Crystal	Space group	System	Theory	Remark	Result
CoU₂O₆	P321, #150	T/K = 600	r²SCAN+U	-	κ_lat (a axis) 2.5 W/m-K; lattice contribution to the b-axis thermal conductivity 2.5 W/m-K; lattice thermal conductivity κl in the c direction 3.3 W/m-K
Hf₃N₄ (hafnium(IV) nitride)	C2/m, #12	-	r²SCAN	-	cohesive energy per atom with spin-orbit coupling (SOC) 7.19 eV per atom
BaTi(PO4)2	C2/m	holes	r²SCAN with spin–orbit coupling	-	(S²σ/τ)_max at T = 300 K 14 ×10¹⁰ W/(m K² s); (S²σ/τ)_max at T = 600 K 26 ×10¹⁰ W/(m K² s); (S²σ/τ)_max at T = 900 K 32 ×10¹⁰ W/(m K² s)
YNi₂GaSi	P4/nmm, #129	-	r²SCAN	-	plasma frequency along the a axis 5.3 eV; Drude plasma energy ħω_p in the c direction 3.8 eV
CaBi₄S₇	Cm, #8	positive charge carriers (holes)	r²SCAN with spin–orbit coupling	The undoped crystal's own electrons and holes change the coefficient by 10 μV/K or more up to 10¹⁹ per cm³ at 900 K, and the second set's often at heavier doping and lower temperature too. Those values, of which some even have their sign reversed, hang on the gap, and on giving electrons and holes the same relaxation time. r2SCAN usually makes a gap too narrow. HSE06 gives these bands a gap of 1.00 eV	Seebeck coefficient (1e+18 cm⁻³ doping, 900 K) -33 uV/K; Seebeck coefficient (1e+19 cm⁻³ doping, 900 K) 457 uV/K; Seebeck coefficient (1e+20 cm⁻³ doping, 900 K) 302 uV/K; Seebeck coefficient (1e+21 cm⁻³ doping, 900 K) 131 uV/K
Zn2Ga2O5	R3m	-	r²SCAN	-	root-mean-square displacement of Zn along one axis at 298 K 0.080 Å; root-mean-square displacement of Ga along one axis at 298 K 0.071 Å; root-mean-square displacement of O along one axis at 298 K 0.078 Å
Ca4Al6O13	I-43m	-	r²SCAN	signs depend on the cell's orientation	EO coefficient r41 0.77 pm/V
Cu₃ZnCr₈Se₁₆	R3m, #160	T/K = 300	r²SCAN	-	50% thermal conductivity accumulation frequency at 100 nm grain size 60 cm-1; 90% thermal conductivity accumulation frequency at 100 nm grain size 123 cm-1
NbO₂F (niobium dioxyfluoride)	Ima2, #46	positive charge carriers (holes)	HSE06 with spin–orbit coupling	-	(S²σ/τ)_max at T = 300 K 25 ×10¹⁰ W/(m K² s); (S²σ/τ)_max at T = 600 K 48 ×10¹⁰ W/(m K² s); (S²σ/τ)_max at T = 900 K 60 ×10¹⁰ W/(m K² s)
ScGaO₃	C2/c, #15	mobile electrons	HSE06 with spin–orbit coupling	-	(S²σ/τ)_max at T = 300 K 2.8 ×10¹⁰ W/(m K² s); (S²σ/τ)_max at T = 600 K 7.7 ×10¹⁰ W/(m K² s); (S²σ/τ)_max at T = 900 K 14 ×10¹⁰ W/(m K² s)
CaGeSe₂	Pm, #6	positive charge carriers (holes)	HSE06 with spin–orbit coupling	-	Seebeck coefficient (1e+18 cm⁻³ doping, 900 K) 587 uV/K; Seebeck coefficient (1e+19 cm⁻³ doping, 900 K) 397 uV/K; Seebeck coefficient (1e+20 cm⁻³ doping, 900 K) 225 uV/K; Seebeck coefficient (1e+21 cm⁻³ doping, 900 K) 97 uV/K
Ca₄BiNTe	Cmcm, #63	positive charge carriers (holes)	HSE06 with spin–orbit coupling	-	Seebeck coefficient (1e+18 cm⁻³ doping, 600 K) 440 uV/K; Seebeck coefficient (1e+19 cm⁻³ doping, 600 K) 253 uV/K; Seebeck coefficient (1e+20 cm⁻³ doping, 600 K) 117 uV/K